First-principles data

Task: estimate the ωB97M-V//ωB97X-D3(BJ) result for the gas-phase dissociative electron attachment e⁻ + AsMe2(SiMe3) → AsMe2⁻ + SiMe3 (remark: not checked against measurements).
Answer: thermochemical threshold energy at 0 K 2.23 eV

Task: estimate the CCSD(T)//ωB97X-D3(BJ) result for the gas-phase dissociative ionization e⁻ + PH(NEtMe)2 → PH(NEtMe)⁺ + NEtMe + 2 e⁻ (remark: not checked against measurements).
Answer: thermochemical threshold energy at 0 K 9.41 eV

Task: estimate the CCSD(T)//ωB97X-D3(BJ) result for the gas-phase ion-pair formation e⁻ + Co(CO)2(NO)(PH3) → Co(CO)(NO)(PH3)⁻ + CO⁺ + e⁻ (remark: not checked against measurements; some of this molecule's thresholds have a large triples correction).
Answer: thermochemical threshold energy at 0 K 14.54 eV

Task: estimate the CCSD(T)//ωB97X-D3(BJ) result for the gas-phase dissociative ionization e⁻ + GaMe2(tBu) → GaMe2 + tBu⁺ + 2 e⁻ (remark: not checked against measurements).
Answer: thermochemical threshold energy at 0 K 9.66 eV

Task: estimate the B2GP-PLYP-D3(BJ)//ωB97X-D3(BJ) result for the gas-phase dissociative electron attachment e⁻ + Zr(vinyl)(NMe2)3 → Zr(vinyl)(NMe2)2 + NMe2⁻ (remark: not checked against measurements).
Answer: thermochemical threshold energy at 0 K 3.44 eV

Task: estimate the ωB97M-V//ωB97X-D3(BJ) result for the gas-phase dissociative electron attachment e⁻ + YCl2(OSiMe3) → YCl2⁻ + OSiMe3 (remark: not checked against measurements).
Answer: thermochemical threshold energy at 0 K 4.25 eV

Q: What does CCSD(T)//ωB97X-D3(BJ) give for the appearance of F⁺ from gaseous TaFCl4 under electron impact (co-products: TaCl4 + 2 e⁻) (remark: not checked against measurements)?
A: The thermochemical threshold energy at 0 K is 22.69 eV.

Task: estimate the CCSD(T)//ωB97X-D3(BJ) result for the gas-phase dissociative ionization e⁻ + SiMe3(OAc) → SiMe2(OAc)⁺ + CH3 + 2 e⁻ (remark: not checked against measurements).
Answer: thermochemical threshold energy at 0 K 9.24 eV

Q: What does PBE0-D3(BJ)//ωB97X-D3(BJ) give for dissociative electron ionisation of an isolated Mn(CF3)(CO)5 molecule into Mn(CF3)(CO)4⁺, neutral CO and 2 outgoing electrons (remark: not checked against measurements; the double hybrid and the other functionals disagree; a ground state's spin is unsure)?
A: The thermochemical threshold energy at 0 K is 10.10 eV.

Q: What does CCSD(T)//ωB97X-D3(BJ) give for the gas-phase dissociative electron attachment e⁻ + SnMe3(SMe) → SnMe2(SMe)⁻ + CH3 (remark: not checked against measurements)?
A: The thermochemical threshold energy at 0 K is 0.81 eV.

Q: What does B2GP-PLYP-D3(BJ)//ωB97X-D3(BJ) give for the gas-phase dissociative ionization e⁻ + Cr(CO)5(NCMe) → Cr(CO)5 + MeCN⁺ + 2 e⁻ (NCMe: acetonitrile) (remark: not checked against measurements)?
A: The thermochemical threshold energy at 0 K is 13.62 eV.

Task: estimate the r2SCAN-D4//ωB97X-D3(BJ) result for the gas-phase dissociative electron attachment e⁻ + CrO2H(NMe2) → CrO2(NMe2)⁻ + H (remark: not checked against measurements; the double hybrid and the other functionals disagree).
Answer: thermochemical threshold energy at 0 K 0.89 eV

Q: What does PBE0-D3(BJ)//ωB97X-D3(BJ) give for the gas-phase dissociative ionization e⁻ + Pt(vtms)(CO)2 → Pt(CO)2⁺ + SiMe3(vinyl) + 2 e⁻ (vtms: vinyltrimethylsilane) (remark: not checked against measurements)?
A: The thermochemical threshold energy at 0 K is 10.40 eV.

Q: What does B2GP-PLYP-D3(BJ)//ωB97X-D3(BJ) give for the gas-phase ion-pair formation e⁻ + B(iPr)3 → B(iPr)2⁺ + iPr⁻ + e⁻ (remark: not checked against measurements)?
A: The thermochemical threshold energy at 0 K is 10.01 eV.

Task: estimate the r2SCAN-D4//ωB97X-D3(BJ) result for the gas-phase dissociative electron attachment e⁻ + MgCl(NEtMe) → Mg(NEtMe) + Cl⁻ (remark: not checked against measurements).
Answer: thermochemical threshold energy at 0 K 1.25 eV

Q: What does r2SCAN-D4//ωB97X-D3(BJ) give for the gas-phase dissociative ionization e⁻ + TiH(vinyl)3 → TiH(vinyl)2 + C2H3⁺ + 2 e⁻ (remark: not checked against measurements)?
A: The thermochemical threshold energy at 0 K is 11.53 eV.